1. GeP3 (space group R-3m), (10-11) surface, thickness t = 10.3 Å: DFT-PBE D(E) averaged from about 0.2 eV below to about 0.2 eV above E_F 0.261 states/eV per atom